Calculated properties

At the r2SCAN level, W6Ni7 (R-3m) shows a density of states within about 0.4 eV of the Fermi energy of 1.019 states/eV per atom.

At the r2SCAN+D3(BJ) level, a neutral Se vacancy (V(Se)) in orthorhombic Mo3TiS6Se2 (#25) (48-atom supercell) shows a density of states within about 0.4 eV of the Fermi energy of 0.350 states/eV per atom.

At the WC level, orthorhombic Ti2Sb2TeSe (#44) shows a density of states within about 0.4 eV of the Fermi energy of 0.339 states/eV per atom.

At the PBEsol level, substitutional Zn on the Si site (Zn(Si)) (10-fold site) in tetragonal W3Si4 (#139) (Zn doping level: 2.78%) shows a density of states within about 0.4 eV of the Fermi energy of 0.234 states/eV per atom.

At the r2SCAN level, a neutral N interstitial in Ti3VC2 (P63/mmc) (48-atom cell) (remark: doubtful: the cells may differ in a second way, such as a distortion that only some of them made, so their differences needn't come from the stated change) shows a density of states within about 0.4 eV of the Fermi energy of 0.610 states/eV per atom.

At the PBEsol level, InGaCuO4 (Cm) shows a density of states within about 0.4 eV of the Fermi energy of 0.276 states/eV per atom, a spin polarization around the Fermi energy of -75.41 % and a maximum spin magnetic moment on a single atom of 0.614 μ_B.

At the LDA level, tetragonal AlCu5P (#123) shows a density of states within about 0.4 eV of the Fermi energy of 0.302 states/eV per atom.

According to optB88-vdW, trigonal NbZr2Hf2S10 (#156) has a density of states within about 0.4 eV of the Fermi energy of 0.203 states/eV per atom.

According to r2SCAN, tetragonal AgPd5 (#123) has a density of states within about 0.4 eV of the Fermi energy of 1.323 states/eV per atom.

At the rev-vdW-DF2 level, substitutional Pd on the Ta site (Pd(Ta)) (site 1 of 2) in 6R-TaS2 (#160) (substituted fraction x = 1/8) shows a density of states within about 0.4 eV of the Fermi energy of 0.540 states/eV per atom.

At the MS1 level, Y4Se3S (Pm-3m) shows a density of states within about 0.4 eV of the Fermi energy of 0.484 states/eV per atom.

According to HSE06, substitutional N on the O site (N(O)) in rhombohedral NiGdO3 (#167) (N doping level: 16.7%) has a density of states within about 0.4 eV of the Fermi energy of 0.117 states/eV per atom, a spin polarization around the Fermi energy of 99.83 %, a total spin moment ms of the cell of 15 μ_B and a maximum spin magnetic moment on a single atom of 6.941 μ_B.

According to r2SCAN+SOC, a neutral Al vacancy (V(Al)) in tetragonal AlPt2CaGe (#129) (30-atom supercell) has a density of states within about 0.4 eV of the Fermi energy of 0.486 states/eV per atom.

At the HISS level, Pb substituting for Ga (11-fold site) in Ti2RhGa3 (P63/mmc) (1 in 18) shows a density of states within about 0.4 eV of the Fermi energy of 0.343 states/eV per atom.

At the vdW-DF3-opt1 level, a neutral Nb vacancy (V(Nb)) (site 2 of 2) in rhombohedral Nb5ZrN6 (#155) (48-atom supercell) shows a density of states within about 0.4 eV of the Fermi energy of 0.295 states/eV per atom.

According to r2SCAN, BaGaP2O8 (C2/m) has a density of states within about 0.4 eV of the Fermi energy of 0.680 states/eV per atom.

At the AM05 level, rhombohedral In7N2P2Sb3 (#160) shows a density of states within about 0.4 eV of the Fermi energy of 0.134 states/eV per atom.

At the HSE06+D3(BJ) level, trigonal Ta4SbS7 (#164) (well-separated dopants) shows a density of states within about 0.4 eV of the Fermi energy of 0.481 states/eV per atom.

According to LAK, a neutral interstitial O atom (O(i)) in cubic Au4SrSb (#216) (24-atom supercell) has a density of states within about 0.4 eV of the Fermi energy of 0.273 states/eV per atom.

At the PBEsol+SOC level, orthorhombic Ni9PtCo2Fe4 (#47) shows a density of states within about 0.4 eV of the Fermi energy of 0.866 states/eV per atom, a maximum spin magnetic moment on a single atom of 2.853 μ_B and a maximum absolute site-resolved orbital moment m_orb of 0.080 μ_B.

According to BEEF-vdW, a neutral Ta vacancy (site 1 of 2) in Ta3Nb2C5 (Immm) (50-atom cell) has a density of states within about 0.4 eV of the Fermi energy of 0.309 states/eV per atom.

According to r2SCAN+SOC, a neutral Sc interstitial (Sc(i)) in orthorhombic PtScGe (#62) (24-atom supercell) (remark: doubtful: the cell, or its vacuum, may be too small for this result) has a density of states within about 0.4 eV of the Fermi energy of 0.356 states/eV per atom.

According to GAM, Sr2AuBi (P4/mmm) has a density of states within about 0.4 eV of the Fermi energy of 0.401 states/eV per atom.

At the r2SCAN level, substitutional Cu on the Ni site (Cu(Ni)) (site 2 of 2) in tetragonal ZnNi6Ti (#123) (substituted fraction x = 1/24) shows a density of states within about 0.4 eV of the Fermi energy of 0.634 states/eV per atom, a spin polarization around the Fermi energy of -45.67 % and a maximum spin magnetic moment on a single atom of 0.303 μ_B.